Calculated properties

Calculations on the reaction Ta(HN(CH3)2)(N(CH3)2)4N* → Ta(N(CH3)2)4N* + HN(CH3)2* on N-terminated ε-TaN(10-11) with rev-vdW-DF2 yield a Ta-N distance in the transition state (breaking bond) of 2.97 Å, a magnitude of the transition state's imaginary frequency (rigid slab) of 69 cm-1, a net Bader charge on the adsorbate in the transition state of -1.09 e and a zero-point correction to the forward barrier of 0.04 eV.